First-principles data

Q: What does r²SCAN, against HSE06's band edges give for the Ar interstitial ($\mathrm{Ar_{i}}$) in Mg1 O3 Zr1 (R3c)?
A: The donor ionisation energy (E$_{C}$ − E$_{D}$) is 4.32 eV, the acceptor charge transition level referenced to the VBM is 6.09 eV and the distance of the deepest charge transition level from the closer band edge is 2.14 eV.